MnCu6La4S10 [P-1, triclinic]
functional: r2SCAN
average Bader charge of La: 1.89 e
average Bader charge of Cu: 0.46 e
average Bader charge of Mn: 1.26 e
average Bader charge of S: -1.16 e

Ag2CdSiTe3Se [Cm]
functional: r2SCAN+rVV10
elastic constant C44: 17.0 GPa
elastic constant C55: 19.2 GPa
elastic constant C66: 8.7 GPa
elastic constant C15: 1.2 GPa
elastic constant C25: 2.3 GPa
elastic constant C35: 2.2 GPa